First-principles data

Calculations on the product complex for the gas-phase ligand-exchange reaction TaI₅ + GeH₄ → TaHI₄ + GeH₃I (singlet state) with ωB97X-D3(BJ) yield a r(Ge–I) for the bond made in the reaction of 2.51 Å and a Mayer bond index of the Ge-I bond that the reaction creates of 0.93.